Formula	Symmetry	Theory	RPA cohesive energy [eV atom⁻¹]
Ti2BiO	Cmmm	the RPA on formation and cohesion (on r²SCAN's orbitals)	4.89
MgHfAs2	R-3m	the RPA on formation and cohesion (on r²SCAN's orbitals)	4.19
Si2As2H7	P-1	the RPA on formation and cohesion (on r²SCAN's orbitals)	2.78